Task: estimate the r²SCAN+U shifted to the HSE06 gap result for monoclinic Sr2CrO4 (space group P2_1/c).
Answer: energy at which direct absorption first reaches 1 per micrometre 3.72 eV, calculated onset energy in excess of the band gap E_g 0.10 eV, energy at which direct absorption first reaches 10 per micrometre 3.88 eV, α at 589 nm (direct transitions only) 0.00 per μm and limiting efficiency of a 0.5-micrometre-thick solar cell based on the direct absorption spectrum 0.5 %

Task: estimate the r²SCAN+rVV10 result for monoclinic Ge5Te6 (space group C2/m).
Answer: Fermi-level density of states g(E_F) in the presence of SOC 0.50 per eV per atom

Task: estimate the DFT-r2SCAN result for YNiCu3 (space group Cmcm).
Answer: hyperbolic spectral bandwidth Δ(ħω) 0.00 eV and average interband contribution to Im(ε) in the 800–2500 nm range 36

Task: estimate the DFT-r2SCAN result for hexagonal ScAuZn (space group P-62m).
Answer: formation enthalpy -0.7 eV/atom

Q: What does DFT-r2SCAN give for hexagonal LiRh (space group P-6m2)?
A: The average QTAIM atomic volume of Li is 3.3 Å^3 and the average QTAIM atomic volume of Rh is 22.9 Å^3.

Q: What does r²SCAN+rVV10 give for rhombohedral LaCo (space group R-3m)?
A: The reflection dip wavelength λ_dip is 660 nm and the reflectance at the local minimum of the reflection spectrum is 52 %.

Q: What does r²SCAN+rVV10 give for hexagonal Cs3Nb2Cl9 (space group P6_3/mmc)?
A: The energy above the hull (EAH) is 0.0 meV atom⁻¹, the cohesive energy is 3.99 eV/atom and the mass per unit volume is 3.71 g/cm³.

Task: estimate the DFT-HSE06 result for monoclinic Na2SmBiS4 (space group P2/m) (remark: 4f levels left out).
Answer: calculated minimum direct band gap 2.87 eV

Q: What does r²SCAN+U+rVV10 give for triclinic KMgCo2Cl8 (space group P-1)?
A: The average QTAIM charge of K is 0.90 e, the average QTAIM charge of Mg is 1.74 e, the average QTAIM charge of Co is 1.29 e and the average QTAIM charge of Cl is -0.65 e.

Task: estimate the r²SCAN+rVV10 result for monoclinic SrLa2Br8 (space group C2/m).
Answer: cell volume per atom 33 Å³ per atom

Task: estimate the r²SCAN+U result for monoclinic ZrMoO4 (space group C2/m).
Answer: elastic modulus c44 99.8 GPa, elastic modulus c55 89.8 GPa, elastic modulus c66 36.1 GPa, elastic modulus c15 9.2 GPa, elastic modulus c25 0.2 GPa and elastic modulus c35 0.0 GPa

Q: What does r²SCAN+rVV10 give for triclinic C9H9NO5S (space group P-1)?
A: The density-of-states mass of conduction electrons is 8.8 m₀, the CB effective density of states at 300 K is 6.6e+20 per cm³, the energy of the next conduction band above the lowest one is 0.36 eV, the hole effective mass is 19 m₀, the hole density-of-states effective mass is 14 m₀ and the valence band effective density of states N_v at 300 K is 1.3e+21 per cm³.